Computed values

When AlN:Sc (25 cat%), layered hexagonal structure with the layers fixed flat (epitaxially strained to the (0001) plane of the wurtzite phase at +2% biaxial strain, single Al36Sc12N48 SQS) is calculated with r²SCAN+rVV10, the V per cation is 20.44 Å3, the c/a lattice parameter ratio is 1.332 and the mean biaxial stress (tension positive) is -15.7 GPa.
When wurtzite AlN with Mg on 8.33% of the cation sites and Hf on 8.33% of the cation sites (stress-free, one quasi-random Al40Mg4Hf4N48 cell, lowest unconstrained path found for polarization reversal in 48 formula units) is calculated with r²SCAN+rVV10, the average volume per cation in the transition-state structure is 22.10 Å3, the c/a ratio at the saddle point is 1.578 and the calculated band gap (at the transition state) is 2.9 eV.
We ran r²SCAN+rVV10 on the non-polar Pbcn phase of HfO2 with 3.12% of the cations replaced by C (zero pressure, one Hf31CO64 SQS) and found that its V per cation is 36.31 Å3.
We ran r²SCAN+rVV10 on GaN:Sc (16.7 cat%), layered hexagonal structure with the layers fixed flat (epitaxially strained to the (0001) plane of the wurtzite phase at +2% biaxial strain, single Ga40Sc8N48 SQS) and found that its V per cation is 22.49 Å3, its c/a lattice parameter ratio is 1.445 and its mean biaxial stress (tension positive) is -9.9 GPa.
We ran r²SCAN+rVV10 on Ti-doped wurtzite Al0.67Sc0.33N with Ti on 12.5% of cation sites and charge-compensating vacancies on 4.17% of cation sites (stress-free, one Al24Sc16Ti6N48 SQS, most favourable unconstrained ferroelectric reversal path identified in a cell of 48 f.u.) (remark: the saddle is unconfirmed) and found that its average volume per cation in the transition-state structure is 22.45 Å3, its c/a ratio at the saddle point is 1.269 and its calculated band gap (at the transition state) is 1.6 eV.
When HfO2 in space group Pca2₁ (No. 29) (lattice-matched to the polar phase's (011) plane under -2% biaxial strain, in its own preferred orientation by energy) is calculated with r²SCAN+rVV10, the V per cation is 32.37 Å3 and the mean biaxial stress (tension positive) is -8.4 GPa.
When wurtzite Al0.75Sc0.25N doped with 8.33% Y on the cation sites ((0001) epitaxial film, -2% biaxial strain, alloy modeled by one Al32Sc12Y4N48 SQS, polarization reversal of 48 formula units along the lowest path found without constraints) is calculated with r²SCAN+rVV10, the average volume per cation in the transition-state structure is 23.57 Å3, the c/a ratio at the saddle point is 1.634 and the calculated band gap (at the transition state) is 3.5 eV.
We ran r²SCAN+rVV10 on wurtzite GaN doped with 8.33% La on the cation sites ((0001) film, +3% biaxial strain, one Ga44La4N48 SQS) and found that its V per cation is 24.99 Å3, its c/a lattice parameter ratio is 1.541, its average internal parameter u is 0.3868 and its mean biaxial stress (tension positive) is 10.0 GPa.
We ran r²SCAN+rVV10 on wurtzite AlN with Zn on 4.17% of the cation sites and Hf on 4.17% of the cation sites (stress-free, one quasi-random Al44Zn2Hf2N48 cell) and found that its V per cation is 21.20 Å3, its c/a lattice parameter ratio is 1.596 and its average internal parameter u is 0.3826.
We ran r²SCAN+rVV10 on tetragonal (P42/nmc) HfO2 with uncompensated O vacancies on 1.56% of the O sites (pseudomorphic to the polar phase's (111) plane biaxially strained by +2%, adopting its own minimum-energy orientation, Hf32O63 cell) (remark: the tetragonal cell is distorted, and is tetragonal only on average) and found that its V per cation is 33.44 Å3 and its mean biaxial stress (tension positive) is 0.8 GPa.
When zinc blende Al0.67Sc0.33N doped with Hf on 12.5% of cation sites, charge-compensated by cation vacancies on 4.17% of cation sites (zero pressure, one Al24Sc16Hf6N48 SQS) is calculated with r²SCAN+rVV10, the V per cation is 24.64 Å3.
When Pca2₁ Hf0.5Zr0.5O2 with 6.25% Ge on the cation sites ((001) epitaxial film, -1% biaxial strain, alloy modeled by one Hf15Zr15Ge2O64 SQS, polarization reversal of 32 formula units along the lowest path found without constraints) is calculated with r²SCAN+rVV10, the average volume per cation in the transition-state structure is 33.06 Å3 and the calculated band gap (at the transition state) is 4.5 eV.